DFT results

Within r²SCAN+rVV10, polar orthorhombic Hf0.5Zr0.5O2 (space group Pca2_1) with 12.5% of the cations replaced by Y and 6.25% of the anions replaced by F (σ = 0, Hf14Zr14Y4O60F4 SQS (one configuration), monodomain, direction 1 = longest axis, direction 3 = +P defined from the fluorite structure) (remark: not checked against measurements) is found to have a stiffness tensor element c11 of 359 GPa, a stiffness tensor element c22 of 378 GPa, a stiffness tensor element c33 of 372 GPa, a stiffness tensor element c23 of 129 GPa, a stiffness tensor element c13 of 111 GPa and a stiffness tensor element c12 of 144 GPa. Within PBEsol, polar orthorhombic (Pca21) HfO2 with Y on 12.5% of the cation sites and compensating vacancies on 3.12% of the O sites ((111) film at -2% biaxial strain, one quasi-random Hf28Y4O62 cell, single domain, axis 1 the long one and 3 along the polarization as counted from fluorite) (remark: not checked against measurements) is found to have a stiffness tensor element c11 of 378 GPa, a stiffness tensor element c22 of 392 GPa, a stiffness tensor element c33 of 393 GPa, a stiffness tensor element c23 of 143 GPa, a stiffness tensor element c13 of 138 GPa and a stiffness tensor element c12 of 163 GPa. polar orthorhombic (Pca21) Hf0.75Zr0.25O2 with Ca on 3.12% of the cation sites and compensating vacancies on 1.56% of the O sites (stress-free, one quasi-random Hf23Zr8CaO63 cell, single domain, axis 1 the long one and 3 along the polarization as counted from fluorite) was studied in r2SCAN (remark: not checked against measurements), where its stiffness tensor element c11 equals 366 GPa, its stiffness tensor element c22 equals 392 GPa, its stiffness tensor element c33 equals 392 GPa, its stiffness tensor element c23 equals 129 GPa, its stiffness tensor element c13 equals 111 GPa and its stiffness tensor element c12 equals 142 GPa. polar Pca2₁ Hf0.5Zr0.5O2 with cation-site fractions of 6.25% Sr and 6.25% W (σ = 0, Hf14Zr14Sr2W2O64 SQS (one configuration), monodomain, direction 1 = longest axis, direction 3 = +P defined from the fluorite structure) was studied in r²SCAN+rVV10 (remark: not checked against measurements), where its stiffness tensor element c11 equals 326 GPa, its stiffness tensor element c22 equals 367 GPa, its stiffness tensor element c33 equals 356 GPa, its stiffness tensor element c23 equals 123 GPa, its stiffness tensor element c13 equals 101 GPa and its stiffness tensor element c12 equals 128 GPa. Within LDA, wurtzite AlN co-doped with In (8.33% of cation sites) and Gd (8.33% of cation sites) (σ = 0, monodomain, single SQS configuration, Al40In4Gd4N48) (remark: not checked against measurements) is found to have a stiffness tensor element c11 of 331 GPa, a stiffness tensor element c12 of 140 GPa, a stiffness tensor element c13 of 115 GPa, a stiffness tensor element c33 of 320 GPa and a stiffness tensor element c44 of 92 GPa. polar orthorhombic (Pca21) ZrO2 with Ge on 6.25% of the cation sites and Sn on 6.25% of the cation sites (stress-free, one quasi-random Zr28Ge2Sn2O64 cell, single domain, axis 1 the long one and 3 along the polarization as counted from fluorite) was studied in PBEsol (remark: not checked against measurements), where its stiffness tensor element c11 equals 247 GPa, its stiffness tensor element c22 equals 352 GPa, its stiffness tensor element c33 equals 357 GPa, its stiffness tensor element c23 equals 124 GPa, its stiffness tensor element c13 equals 74 GPa and its stiffness tensor element c12 equals 98 GPa. Within r²SCAN+rVV10, HfO2 (orthorhombic, Pca21, polar) with 1.56% of the anions replaced by N and 1.56% by H (no applied stress, Hf32O62NH model cell, single-domain crystal, axis convention: 1 the longest axis, 3 parallel to P on the fluorite-referenced branch) (remark: not checked against measurements) is found to have a stiffness tensor element c11 of 414 GPa, a stiffness tensor element c22 of 416 GPa, a stiffness tensor element c33 of 411 GPa, a stiffness tensor element c23 of 136 GPa, a stiffness tensor element c13 of 122 GPa and a stiffness tensor element c12 of 158 GPa. Within r²SCAN+rVV10, wurtzite ZnO doped with 8.33% Cd on the cation sites ((0001) film, +2% biaxial strain, one Zn44Cd4O48 SQS, single-domain) (remark: not checked against measurements) is found to have a stiffness tensor element c11 of 198 GPa, a stiffness tensor element c12 of 123 GPa, a stiffness tensor element c13 of 109 GPa, a stiffness tensor element c33 of 169 GPa and a stiffness tensor element c44 of 39 GPa. Within HSE06, polar Pca2₁ ZrO2 with cation-site fractions of 3.12% La and 3.12% V (σ = 0, Zr30LaVO64 SQS (one configuration), monodomain, direction 1 = longest axis, direction 3 = +P defined from the fluorite structure) (remark: not checked against measurements) is found to have a stiffness tensor element c11 of 271 GPa, a stiffness tensor element c22 of 378 GPa, a stiffness tensor element c33 of 373 GPa, a stiffness tensor element c23 of 128 GPa, a stiffness tensor element c13 of 80 GPa and a stiffness tensor element c12 of 108 GPa. polar Pca2₁ HfO2 with cation-site fractions of 9.38% Sc and 9.38% V (σ = 0, Hf26Sc3V3O64 SQS (one configuration), monodomain, direction 1 = longest axis, direction 3 = +P defined from the fluorite structure) was studied in r²SCAN+rVV10 (remark: not checked against measurements), where its stiffness tensor element c11 equals 265 GPa, its stiffness tensor element c22 equals 354 GPa, its stiffness tensor element c33 equals 341 GPa, its stiffness tensor element c23 equals 108 GPa, its stiffness tensor element c13 equals 46 GPa and its stiffness tensor element c12 equals 94 GPa. Within HSE06, polar Pca2₁ HfO2 with cation-site fractions of 3.12% Sr and 6.25% Ta (σ = 0, Hf29Ta2SrO64 SQS (one configuration), monodomain, direction 1 = longest axis, direction 3 = +P defined from the fluorite structure) (remark: not checked against measurements) is found to have a stiffness tensor element c11 of 356 GPa, a stiffness tensor element c22 of 408 GPa, a stiffness tensor element c33 of 397 GPa, a stiffness tensor element c23 of 131 GPa, a stiffness tensor element c13 of 101 GPa and a stiffness tensor element c12 of 137 GPa. Within PBEsol, polar Pca2₁ Hf0.5Zr0.5O2 with cation-site fractions of 12.5% Y and 6.25% Mo (σ = 0, Hf13Zr13Y4Mo2O64 SQS (one configuration), monodomain, direction 1 = longest axis, direction 3 = +P defined from the fluorite structure) (remark: not checked against measurements) is found to have a stiffness tensor element c11 of 303 GPa, a stiffness tensor element c22 of 343 GPa, a stiffness tensor element c33 of 344 GPa, a stiffness tensor element c23 of 116 GPa, a stiffness tensor element c13 of 94 GPa and a stiffness tensor element c12 of 118 GPa.